| Compound | Space group | System | Functional | Computed maximum gap around the Fermi energy [eV] | Computed electronic gap between occupied and empty levels [eV] |
|---|---|---|---|---|---|
| Al2CS | R3m | Br substituting for S, 1 in 7 | HSE | 1.496 | 0.000 |